RPBE on rescaled r2SCAN geometries gives a free-standing 1.27 nm diameter [100] nanowire of Al (space group Fm-3m) (32 atoms per repeat) (remark: this method missed its lab check on elements' work functions) a work function of 4.16 eV.
hybrid DFT (HSE06) gives near-interfacial nitrogen vacancy in the Si3N4/Si(001) system (d = 1.6 Å from interface 2 into a-Si3N4, local coordination 3 × Si) (remark: one site in one model; one charge is only metastable; the glass itself may hold the carrier; this method missed its lab check) a transition level above valence band of amorphous Si3N4 (+1/-1) of 3.43 eV, a transition level below conduction band of amorphous Si3N4 (+1/-1) of 1.01 eV, a transition level above valence band of Si (0/-1) of 1.83 eV, a transition level below conduction band of Si (0/-1) of -0.70 eV, a transition level above valence band of amorphous Si3N4 (0/-1) of 3.29 eV and a transition level below conduction band of amorphous Si3N4 (0/-1) of 1.15 eV.
transition-state theory on optB88-vdW//r2SCAN+rVV10 predicts that (1-ethyl-1,4-cyclohexadiene)(ethylbenzene)ruthenium adsorbed on a full inhibitor layer of acetic acid (bound by AcOH + OH* → C2H3O2* + H2O; 0.7 per nm²) on methylated amorphous SiO2 (a model of SiOCH), with 2.8 Si-CH3 and 1.4 OH per nm² (1.45 nm² cell) (remark: not checked against measurements; crowded by its periodic images; one patch of a glass that a learned potential made; the slab may have a lower form; with estimated vibrations) has a Arrhenius activation energy of molecular desorption (250 °C) of 0.97 eV, a log10 of the rate constant of molecular desorption in s⁻¹ (150 °C) of 7.5, a log10 of the rate constant of molecular desorption in s⁻¹ (250 °C) of 9.8 and a log10 of the rate constant of molecular desorption in s⁻¹ (350 °C) of 11.2.
PBE0-D3(BJ)//ωB97X-D3(BJ) predicts that the reactant complex of the gas-phase abstraction Ir(acac)(CO)2 + NH2 → Ir(CH3C(O)CHC(CH2)O)(CO)2 + NH3 (doublet; acac: acetylacetonate) (remark: not checked against measurements) has an enthalpy at 298 K relative to the separated reactants of -10.7 kJ/mol.
PBE0-D3(BJ)//ωB97X-D3(BJ) predicts that the gas-phase dissociative electron attachment e⁻ + Te(NMe2)(OH) → Te(OH)⁻ + NMe2 (remark: not checked against measurements) has a thermochemical threshold energy at 0 K of 0.15 eV.
DFT (r2SCAN) gives an adatom of aluminum on Al3Sc(100) (AuCu3 structure type) with both Al and Sc in the top layer (lowest-energy termination, no surface reconstruction) (remark: not checked against measurements) a Vineyard attempt frequency of 20 THz and a magnitude of the saddle's imaginary frequency of 1.3 THz.
transition-state theory on r2SCAN+rVV10 gives pyrrole adsorbed on amorphous HfO2 with 6.7 OH per nm² (1.19 nm² cell, gas at 10 Pa) (remark: not checked against measurements; one patch of a glass that a learned potential made) a log10 of the equilibrium fractional coverage by the intact molecule, ignoring reactions (250 °C) of -4.8.
PBEsol ΔSCF on r2SCAN+rVV10 geometries predicts that a Cl atom (in ClMoO2; bonded to Mo; accepting an H bond from O) of the adsorbed product of the step O-H* + MoO2Cl2 → O-MoO2Cl* + HCl on amorphous InGaZnO4 with 6.9 OH per nm² (coverage 0.86 per nm²) (remark: its lab check passed, but had no case like this; one small patch, and a learned potential made the glass; the surface is metastable, as it has a lower form; the product may have lower forms) has a core-level Cl 2p3/2 binding energy (from the vacuum level of the adsorbate-free surface, calibrated to one measured line) of 204.29 eV.
DFT (r2SCAN) predicts that Si at the Σ5 (210)[001] symmetric tilt grain boundary in fcc Rh (most stable interstitial site, one solute atom per 0.81 nm²) (remark: this method missed its lab check) has a segregation energy from a substitutional site in bulk Rh (negative if bound) of -0.86 eV.
optB88-vdW//rev-vdW-DF2 predicts that NH3 adlayer on the Ni-terminated δ-Ni2Si(100) surface (lattice parameters b < a < c) (slab cell with a surface area of 1.05 nm²) (remark: not checked against measurements) has a mean adsorption energy per adsorbate (negative if bound) (6.7 per nm²) of -0.65 eV.
PBEsol (partly with r2SCAN force constants) + T-matrix and Boltzmann transport gives aluminum incorporated on the boron sublattice in zincblende BP (1e20 neutral defects per cm³ at 300 K, in the relaxation time approximation) (remark: the same calculation in r2SCAN missed its lab check) a phonon frequency (below which 50% of the heat is carried) of 3.5 THz and a phonon mean free path (below which 50% of the heat is carried) of 970 nm.
one-shot HSE06 on r2SCAN+rVV10 orbitals and geometries gives a free-standing (110) film of 4 cation layers cut from tetragonal (P42/nmc) Hf0.5Zr0.5O2 (indexed on a 3.6 × 3.6 × 5.2 Å cell, Hf and Zr in alternate planes, with 2 H2O taken up on each face per 26 Å² cell) (remark: this method missed its lab check; sensitive to the arrangement of H; the k-mesh can miss a band edge) an ionisation energy (from the bulk band edge, mean of both faces) of 6.62 eV.
harmonic transition-state theory on optB88-vdW//rev-vdW-DF2 gives the reaction Ru(C6H6)(chd)* → Ru(cyclo[CCHCHCHCHCH])(chd)* + H* on Ru(0001) precovered with 7.5 H per nm² (1.59 nm² cell, chd: 1,3-cyclohexadiene) (remark: the same calculation in rev-vdW-DF2 missed its lab check on clean surfaces' barriers; may be too fast, as any rise to the separated fragments isn't counted) a log10 of the forward rate constant in s⁻¹ (200 °C) of 5.6, a log10 of the forward rate constant in s⁻¹ (300 °C) of 6.9 and a log10 of the forward rate constant in s⁻¹ (400 °C) of 7.9.
DFT-PBEsol gives ZrO2 (polar orthorhombic Pca2₁) doped with Ba on 6.25% of the cation sublattice and charge-balanced by vacancies on 3.12% of O sites ((111)-oriented film, ε = 0% (biaxial), one Zr30Ba2O62 special quasirandom structure, monodomain, x1 along the long cell axis, x3 along P referenced to fluorite) (remark: not checked against measurements) a piezoelectric constant e33 of -1.70 C/m², a piezoelectric constant e31 of -1.50 C/m², a piezoelectric constant e32 of -2.25 C/m², a piezoelectric constant e15 of -0.35 C/m² and a piezoelectric constant e24 of 0.55 C/m².
DFT (r2SCAN) gives gold incorporated on the carbon sublattice in C1 Ta1 (space group Fm-3m) (remark: not checked against measurements) a solution energy (against bulk Au and diamond) of 5.56 eV.
r2SCAN+rVV10 predicts that NH2 on θ = 0.5 ML O (threefold hollows, 2×1) on W(110) (associative (non-dissociative) adsorption at 0.88 nm⁻²) has a net Bader charge on the adsorbate of -0.47 e, a work function change on adsorption of -0.33 eV and a magnitude of the adsorbate's Hirshfeld spin moment of 0.00 μB.
DFT-PBEsol predicts that H-doped perovskite CaTiO3 (2 interstitial H, 1 Ca-site vacancy in 8 formula units) (stress-free P1 cell, most stable ordering found, pseudocubic frame with a ≤ b ≤ c) (remark: not checked against measurements; the cell is polar, so this may be a frozen ferroelectric's response; includes local shifts around the defects) has an ionic polarization from formal charges of 17.1 μC/cm².
r2SCAN+rVV10 predicts that polar orthorhombic (Pca21) Hf0.5Zr0.5O2 with Al on 6.25% of the cation sites and Ta on 6.25% of the cation sites (stress-free, one quasi-random Hf14Zr14Al2Ta2O64 cell, uniform polarization reversal with oxygen crossing the cation planes, through Pbcm) has a volume per cation site (at the transition state) of 32.18 Å³ and a calculated band gap (at the transition state) of 4.08 eV.
detailed balance with unit sticking on rev-vdW-DF2 predicts that SiCl2I2 on the silicon-terminated PtSi(011) surface, Miller index referred to axes b < a < c (remark: this method missed its lab check on binding energies; a pose with a barely broken bond is lower; some starts fell apart, so it may be short-lived) has a log10 of the desorption rate constant in s⁻¹ (200 °C) of 11.7, a log10 of the desorption rate constant in s⁻¹ (300 °C) of 12.5 and a log10 of the desorption rate constant in s⁻¹ (400 °C) of 13.1.
DFT (r2SCAN) predicts that chlorine incorporated on the carbon sublattice next to the fluorine interstitial in 4H-SiC (space group P63mc) (4H polytype, 0 charge state, C site with 4 Si neighbors at 1.88–1.90 Å) (remark: such values missed their lab check) has an initial-state C 1s binding-energy shift from the perfect crystal (one atom 2.7 Å from the defect's centre, the lower in value of 2 sorts there) of -0.13 eV, an initial-state C 1s binding-energy shift from the perfect crystal (one atom 2.7 Å from the defect's centre, the higher in value of 2 sorts there) of 0.30 eV, an initial-state C 1s binding-energy shift from the perfect crystal (one atom 2.8 Å from the defect's centre, the lower in value of 2 sorts there) of -0.21 eV, an initial-state C 1s binding-energy shift from the perfect crystal (one atom 2.8 Å from the defect's centre, the higher in value of 2 sorts there) of -0.09 eV, an initial-state C 1s binding-energy shift from the perfect crystal (one atom 3.1 Å from the defect's centre) of 0.46 eV and an initial-state C 1s binding-energy shift from the perfect crystal (one atom 3.2 Å from the defect's centre) of 0.45 eV.
HSE06-D3(BJ)//r2SCAN+rVV10 predicts that tetrakis(dimethylamido)molybdenum adsorbed on a full inhibitor layer of acetic acid (bound by AcOH + NH2* → C2H3O2* + NH3; 4.3 per nm²), less one molecule per cell, on amorphous Si3N4 with 4.3 NH2 and 4.3 NH per 100 Å² of surface (in-plane cell area 1.16 nm²) (remark: not checked against measurements; one patch of a glass that a learned potential made; the slab has a lower form) has a molecular adsorption energy (negative if bound) of -0.85 eV.
detailed balance with unit sticking on rev-vdW-DF2 gives AlH2(dmap) adsorbed on Al-terminated θ-CuAl2(001) (dmap: 1-dimethylamino-2-propoxide) (remark: this method missed its lab check on binding energies) a log10 of the desorption rate constant in s⁻¹ (200 °C) of -4.3, a log10 of the desorption rate constant in s⁻¹ (300 °C) of -0.3 and a log10 of the desorption rate constant in s⁻¹ (400 °C) of 2.5.
PBEsol on rescaled r2SCAN geometries predicts that a freestanding [100]-oriented nanowire, 1.68 nm in diameter, of Ir (space group Fm-3m) (60 atoms/cell) (remark: not checked against measurements) has an excess energy over the bulk crystal (0 K) of 0.747 eV/atom and an excess energy per nominal surface area (0 K) of 3.56 J/m².
HSE06-D3(BJ)//r2SCAN+rVV10 gives the reaction AsH3(g) → AsH2* + H* (dissociative adsorption; AsH2 goes to the Ge atom and H to the Si atom) at the two atoms of one dimer (bare Si and bare Ge) on clean Si0.5Ge0.5(001)-2×1, strained to the lattice of Si (−2.0%) (2.36 nm² cell) (remark: r2SCAN+rVV10 missed its lab check on barriers; a higher saddle may lie on the way; one random arrangement of the alloy) a transition-state energy (relative to the separated reactants) of 0.01 eV and a reverse barrier of 2.28 eV.